Calculated properties

Crystal & Case & Theory & Remark & Result \\
\hline
N on Si's site near the interface of pseudomorphic Si0.75Ge0.25 on Si(001) & 0.3 Å into the Si0.75Ge0.25 from interface 1 & HSE06 & one site in one model; this method missed its lab check & ε(+1/0) − E$_{VBM}$, Si$_{0.75}$Ge$_{0.25}$ 0.04 eV; ε(0/-1) − E$_{VBM}$, Si$_{0.75}$Ge$_{0.25}$ 0.58 eV \\
2 F added to a regular Si-Si bond near the interface of SiO$_2$ on Si-strained Si$_{0.75}$Ge$_{0.25}$(001) & 1.5 Å into the Si0.75Ge0.25 from interface 1 & HSE06 & one site in one model; a metastable level; includes a wider rearrangement of the stack; this method missed its lab check & ε(+2/+1) − E$_{VBM}$, Si$_{0.75}$Ge$_{0.25}$ 0.00 eV \\
extra hydrogen atom in an interstitial position near the boundary between HfO$_2$/SiO$_2$ and the (001) face of Si$_{0.75}$Ge$_{0.25}$ strained to match silicon & 0.3 Å into the amorphous SiO2 from interface 4, the lower (001) face of Si0.75Ge0.25 against SiO2, bonded to 1 O at charge +1, bonded to 1 Si at charge -1 & HISS & one site in one model; one charge is only metastable; its rebonding leaves an atom further out short of a bond; its depth differs with its charge; the same calculation in HSE06 missed its lab check & ε(+1/0) − E$_{VBM}$, Si$_{0.75}$Ge$_{0.25}$ 1.19 eV \\